DFT results

DFT-PBEsol predicts that the (10-11) surface plane of CrTa₁₂ (R-3m) (film 9.2 angstroms in thickness) has an electronic density of states near the Fermi level (within about 0.2 eV) of 1.170 states/eV per atom.